{"compound": "SiO₂ (amorphous, 1.4 free OH/nm²)", "system": "one impact of a neutral 25 eV Xe atom, at normal incidence, lateral offsets 0.34 Å from O (0.6 Å down from the top) and 1.46 Å from Si (1.2 Å down from the top), surface at 0 K", "method": "r²SCAN molecular dynamics", "remark": "the total energy wasn't well conserved; one trajectory, not a mean; a learned potential made the glass", "greatest recoil energy of any of the slab's O atoms [eV]": 3.89, "greatest recoil energy of any of the slab's Si atoms [eV]": 1.58, "greatest recoil energy of any of the slab's H atoms [eV]": 0.36}
{"compound": "reconstructed, unterminated monoclinic HfO₂ (001)", "system": "one impact of a neutral 25 eV Ar atom, normal incidence, impact parameter 1.65 Å to O (0.1 Å below the top) and 1.17 Å to another O (1.7 Å below the top), slab at 0 K", "method": "r²SCAN molecular dynamics", "remark": "the total energy wasn't well conserved; one trajectory, not a mean", "greatest recoil energy of any of the slab's O atoms [eV]": 5.18, "greatest recoil energy of any of the slab's Hf atoms [eV]": 1.20}